solid W(C3H5N)(MeCN)Cl4 (C3H5N has SMILES C=CC[N-2]) (molecular crystal, space group P21, 2 formula units per primitive cell, an ordered model of a disordered crystal) was studied in rev-vdW-DF2, where its average tungsten–chlorine bond length equals 2.350 angstrom, its average tungsten–nitrogen bond length equals 2.016 angstrom, its smallest intermolecular Cl–H separation equals 2.66 angstrom, its smallest intermolecular Cl–C separation equals 3.42 angstrom, its smallest intermolecular C–H separation equals 2.87 angstrom and its smallest intermolecular W–C separation equals 4.39 angstrom.